## HgCd2ZnSe4 (P-42m)
r2SCAN+rVV10 results
net magnetization: 0.00 μB per atom

## PtTiO4 (Cmmm)
r2SCAN results
net magnetization: 0.00 μB per atom

## TiPdSi (Pnma)
r2SCAN results
net magnetization: 0.00 μB per atom

## RbPd2P2 (Cmcm)
r2SCAN results
net magnetization: 0.00 μB per atom